First-principles data

formula  symmetry  system  functional  result
WMnCrAl  No. 216  -  r2SCAN  electronic DOS in a window of about ±0.2 eV centered on the Fermi energy 0.662 states/eV per atom; mean Fermi speed 2.279 10⁵ m/s; spin polarisation in the vicinity of the Fermi level -97.25 %; maximum spin magnetic moment on a single atom 1.547 Bohr magnetons
YZn2Al2  No. 139  -  HSE06  electronic DOS in a window of about ±0.2 eV centered on the Fermi energy 0.202 states/eV per atom
Sc2HfN  No. 71  -2.4% (001) biaxial strain  LDA  electronic DOS in a window of about ±0.2 eV centered on the Fermi energy 0.805 states/eV per atom; mean Fermi speed 2.896 10⁵ m/s
HfGaAl  No. 74  -  r²SCAN+SOC  electronic DOS in a window of about ±0.2 eV centered on the Fermi energy 0.259 states/eV per atom
Cd4BiTeSBr  I-4m2  on the lattice of Ca4BiTeSBr  r2SCAN  electronic DOS in a window of about ±0.2 eV centered on the Fermi energy 0.266 states/eV per atom
HgMoN2  No. 186  -  MS1  electronic DOS in a window of about ±0.2 eV centered on the Fermi energy 0.201 states/eV per atom
Y3Au2Ag  No. 123  -  MS-PBEl  electronic DOS in a window of about ±0.2 eV centered on the Fermi energy 0.552 states/eV per atom
Ga3Al2N3As2  No. 160  -  r2SCAN  electronic DOS in a window of about ±0.2 eV centered on the Fermi energy 0.100 states/eV per atom